Calculated properties

Calculations on the reaction N-Hf(NH2)(NMe2)2* + NH3 → N-Hf(NH2)2(NMe2)* + HNMe2 (co-reactant's ligand exchange; following N-H* + Hf(NMe2)4 → N-Hf(NMe2)3* + HNMe2 and then N-Hf(NMe2)3* + NH3 → N-Hf(NH2)(NMe2)2* + HNMe2; the grafted Hf is bonded to one NH and one NH2 of the surface) on β-phase Si3N4(0001) with surface group densities of 6.0 nm⁻² (NH2) and 6.0 nm⁻² (NH) (surface supercell of 1.50 nm²) with r2SCAN+rVV10 yield a length of the new Hf-N bond in the product of 2.03 Å.